| Formula | Space group | System | Method | Work function φ [eV] |
|---|---|---|---|---|
| CsPt | P63/mmc | (10-10) surface | DFT (r2SCAN) | 1.39 |
| NiV(110) slab | P4/mmm, No. 123 | spin-paired calculation | DFT (r2SCAN) | 4.38 |
| TiCu3Zn | Cmcm | (100) surface | DFT (r2SCAN) | 4.45 |
| DyRhSb | Pnma | (201) surface | DFT (r2SCAN) | 3.58 |
| Be3Rh4Si(100) slab | I4/mmm, No. 139 | - | DFT (r2SCAN) | 4.90 |
| Au2GaIn(11-2) slab | P2_1/m, No. 11 | - | DFT (r2SCAN) | 4.41 |
| AgO6V2(11-1) slab | P-1, No. 2 | - | DFT (r2SCAN) | 7.08 |
| Au2BiCa2(201) slab | P4/mbm, No. 127 | - | r2SCAN+rVV10 | 3.55 |